Calculated properties

compound  symmetry  case  functional  remark  reduction in lattice thermal conductivity at 300 K [%]  increase in inverse thermal conductivity at 300 K [m K/kW]
3C-SiC  F-43m  Sc on C's site, charge +1, Sc relaxed off the site, like an interstitial beside a vacancy, no free-carrier scattering, 1e20 defects/cm³  PBEsol (partly with r²SCAN force constants) + T-matrix and Boltzmann transport  the same calculation in r2SCAN missed its lab check on dopants that give free carriers; the defect's scattering is probably a little low; may not be converged in the phonon mesh; from a small supercell, whose images affect the defect strongly  64  3.7
cubic diamond (C)  -  substitutional Ce, charge q = 0, n_def = 1×10²⁰ cm⁻³  PBEsol (partly with r²SCAN force constants) + T-matrix and Boltzmann transport  the same calculation in r2SCAN missed its lab check; from a small supercell, whose images affect the defect strongly  84  2.2
alpha-Al2O3  R-3c, No. 167  La-for-Al substitution, 1 x 10^20 uncharged defects per cm³, lanthanum relaxed away from the ideal site, mean over crystal directions  r²SCAN + T-matrix and Boltzmann transport  this method missed its lab check; may not be converged in the phonon mesh  34  13
wurtzite AlN  -  W-for-Al substitution, isotropic average, defect density 1e20 cm-3, +1 charge state, 2 unpaired spins, electron-phonon scattering not included  r²SCAN + T-matrix and Boltzmann transport  this method missed its lab check on dopants that give free carriers; the defect's scattering is probably a little low; leaves out scattering by the defect's spin or reorientation  69  6.4